{"compound": "CCC(C)CCHC(C)O* on Ru(10-11)", "method": "rev-vdW-DF2", "shortest C–Ru bond length between adsorbate and surface [angstrom]": 1.95, "max. C-C bond length (adsorbate) [angstrom]": 1.50, "C–O bond length in the adsorbate [angstrom]": 1.22}